First-principles data

At the hybrid DFT (HSE06) level, ZrP2O7 (Pa-3) shows a calculated direct band gap of 6.57 eV. At the DFT (r2SCAN) level, Ga$_{2}$GeSe (No. 122) shows a conduction-band density of states effective mass of 0.06 m_e, a density of states effective mass of holes m$_{dh}$ of 2.12 m_e, a closest approach in energy of the next band to the lowest conduction band in the vicinity of the CBM of 0.91 eV, an effective electron mass m$_{n}$* in the direction of lowest mass of 0.06 m_e, an effective electron mass m$_{n}$* in the direction of largest mass of 0.06 m_e and an energy separation between the CBM and the opposite-spin conduction band edge of 0.00 eV.